{"formula": "NaBiS2", "sg": "R-3m", "xc": "DFT (PBE)", "unit-cell parameter a [Å]": 4.069, "c [Å]": 20.44, "ρ [g/cm3]": 5.034, "mean nearest-neighbor separation [Å]": 2.878, "minimum first-shell distance around Na [Å]": 2.952, "d_max from Na to its first coordination shell [Å]": 2.952}
{"formula": "B2 MgAu", "case": "-3% equibiaxial strain in (111)", "experiment": "unstrained MgAu (cP2, Pm-3m): a = 3.27 Å", "xc": "DFT (PBE)", "unit-cell parameter a [Å]": 3.264, "ρ [g/cm3]": 10.59, "mean nearest-neighbor separation [Å]": 2.792, "minimum first-shell distance around Au [Å]": 2.792, "d_max from Au to its first coordination shell [Å]": 2.927, "strain component in the direction normal to (111) [%]": 2.323}